DFT results

| Formula | Case | Functional | Remark | O K-edge XANES onset shift (same atom, with defect minus without) [eV] | E_centroid(with defect) − E_centroid(without defect) for the same atom's O K-edge absorption [eV] |
|---|---|---|---|---|---|
| InGaZnO4 in a low-density amorphous state at 5.53 g/cm³ | O atom (neighbours Ga at 1.91 Å (which has 4 O), Zn at 1.98 Å (4 O), Zn at 2.12 Å (4 O), Zn at 2.13 Å (5 O); 2.46 Å from the defect) at an O vacancy (charge +2; the missing O was bonded to 1 In, 1 Ga and 2 Zn; nearest metals Zn at 1.5 Å, Ga at 2.3 Å, In at 2.4 Å, Ga at 3.2 Å and Zn at 3.3 Å) | r²SCAN with a full core hole | such values missed their lab check; a learned potential made the glass | -0.19 | -0.66 |
| amorphous Ga-Zn oxide (Ga:Zn = 1:1) | O atom (of a hydroxyl; neighbours Zn at 1.95 Å (which has 4 O), Zn at 1.95 Å (4 O), Zn at 2.35 Å (4 O); H at 0.970 Å; 0.97 Å from the defect) at interstitial H (charge +1; as a hydroxyl; nearest metals Zn at 2.3 Å, Zn at 2.4 Å, Zn at 2.5 Å, Zn at 2.8 Å and Zn at 3.2 Å) | r²SCAN with a full core hole | such values missed their lab check; a learned potential made the glass | 2.01 | 0.71 |
| a-InGaZnO (In:Ga:Zn = 2:3:1) | O atom (of a hydroxyl; neighbours Ga at 1.93 Å (which has 4 O), Ga at 2.17 Å (5 O); H at 0.971 Å; 0.97 Å from the defect) at interstitial H (charge +1; as a hydroxyl; nearest metals Ga at 2.4 Å, Ga at 2.7 Å, Ga at 2.7 Å, Ga at 3.4 Å and In at 3.5 Å) | r²SCAN with half a core hole | such values missed their lab check; a learned potential made the glass | 1.78 | 0.93 |
| amorphous In-Ga oxide (In:Ga = 1:5) | O atom (neighbours Ga at 1.85 Å (which has 4 O), Ga at 1.85 Å (4 O), Ga at 1.97 Å (5 O); 2.5 Å from the defect) at an O vacancy (charge 0; the missing O was bonded to 3 Ga; nearest metals Ga at 1.5 Å, Ga at 2.0 Å, Ga at 2.1 Å, In at 3.5 Å and Ga at 3.7 Å) | r²SCAN with a full core hole | such values missed their lab check; a learned potential made the glass | 0.00 | -0.07 |
| amorphous indium zinc oxide with an atomic In:Zn ratio of 5:1 | O atom (neighbours In at 2.11 Å (which has 5 O), In at 2.12 Å (6 O), In at 2.13 Å (4 O); 2.41 Å from the defect) at an O vacancy (charge +2; the missing O was bonded to 4 In; nearest metals In at 2.4 Å, In at 2.4 Å, In at 2.6 Å, In at 2.7 Å and In at 3.6 Å) | r²SCAN with half a core hole | such values missed their lab check; a learned potential made the glass | -0.54 | -0.46 |
| amorphous gallium zinc oxide with an atomic Ga:Zn ratio of 1:2 | O atom (neighbours Ga at 1.87 Å (which has 4 O), Zn at 1.96 Å (4 O), Zn at 2.03 Å (4 O), Zn at 2.12 Å (4 O); 2.69 Å from the defect) at an O vacancy (charge +2; the missing O was bonded to 1 Ga and 2 Zn; nearest metals Zn at 2.3 Å, Zn at 2.6 Å, Ga at 2.9 Å, Zn at 3.1 Å and Zn at 3.1 Å) | LAK with a full core hole on r²SCAN geometries | such values missed their lab check; a learned potential made the glass | 0.12 | -0.03 |
| amorphous Ga-Zn oxide (Ga:Zn = 5:1) | O atom (neighbours Ga at 1.91 Å (which has 4 O), Ga at 1.92 Å (4 O), Ga at 1.95 Å (5 O); 1.63 Å from the defect) at an O vacancy (charge +2; the missing O was bonded to 2 Ga and 1 Zn; nearest metals Ga at 1.8 Å, Zn at 2.4 Å, Ga at 2.5 Å, Ga at 3.2 Å and Ga at 3.5 Å) | r²SCAN with half a core hole | such values missed their lab check; a learned potential made the glass | -0.33 | -0.20 |
| amorphous In-Zn oxide (In:Zn = 1:5) | O atom (neighbours Zn at 1.94 Å (which has 4 O), Zn at 2.02 Å (4 O), In at 2.11 Å (5 O), In at 2.31 Å (5 O); 2.4 Å from the defect) at an O vacancy (charge +2; the missing O was bonded to 2 In and 2 Zn; nearest metals Zn at 2.3 Å, Zn at 2.4 Å, In at 2.4 Å, In at 2.7 Å and Zn at 2.9 Å) | LAK with a full core hole on r²SCAN geometries | such values missed their lab check; a learned potential made the glass | 0.00 | -0.32 |